Computed values

We ran r2SCAN+rVV10 shifted to the HSE06 gap on BaCuSbSe3 (P2_1/m, no. 11) and found that its computed excess of the optical onset over the energy gap is 0.60 eV, its direct absorption edge (α = 10 μm⁻¹) is 2.54 eV, its α at 589 nm (direct transitions only) is 1.7 per μm and its theoretical maximum power conversion efficiency of a 0.5 μm thick solar cell from direct absorption is 19.8 %.

We ran r2SCAN shifted to the HSE06 gap on NiAsF (P21) and found that its computed excess of the optical onset over the energy gap is 0.40 eV, its direct absorption edge (α = 10 μm⁻¹) is 1.26 eV, its α at 589 nm (direct transitions only) is 68 per μm and its theoretical maximum power conversion efficiency of a 0.5 μm thick solar cell from direct absorption is 16.5 %.